| crystal | symmetry | theory | rise of pressure for each kelvin at fixed volume and 300 K by r2SCAN [MPa/K] |
|---|---|---|---|
| Li$_2$NbO$_2$F | P6$_3$/mmc, no. 194 | DFT-r2SCAN | 5.93 |
| Cs$_2$ReCl$_6$ (cesium hexachlororhenate(IV)) | Fm-3m, no. 225 | r2SCAN+rVV10 | 1.85 |
| Sc$_2$CuHg | Fm-3m, no. 225 | DFT-r2SCAN | 3.69 |
| ThMnSbN | P4/nmm, no. 129 | r2SCAN+rVV10 | 2.00 |